DFT results

| Compound | System | Method | Remark | Result |
|---|---|---|---|---|
| amorphous mixed oxide of indium, gallium and zinc in the atomic proportions 3:1:1 | O atom (bonded to 3 In; 3.19 Å from the defect) at interstitial H (charge -1; as H on metal; nearest metals Zn at 1.6 Å, In at 1.9 Å, In at 3.0 Å, In at 3.4 Å and In at 3.5 Å) | r²SCAN | such values missed their lab check; a learned potential made the glass; usually not the lowest form at this charge | nuclear quadrupole coupling constant C_Q of ¹⁷O 3.76 MHz; electric field gradient asymmetry parameter 0.70 |
| polar tetragonal (P4mm) PbZr0.5Ti0.5O3(001) slab between the (001) faces of two short-circuited silver electrodes | 16 cation planes thick, ending in (Zr,Ti)O2 below and PbO above, ordered alloy, fcc Ag strained to fit the film, single domain, polarized toward the top interface, planes counted from the interface that the polarization points away from | r²SCAN+rVV10 | not checked against measurements | average cation Bader charge in cation layer 7 2.46 e; average cation Bader charge in cation layer 8 1.40 e; average cation Bader charge in cation layer 9 2.46 e; average cation Bader charge in cation layer 10 1.40 e; average cation Bader charge in cation layer 11 2.46 e; average cation Bader charge in cation layer 12 1.40 e |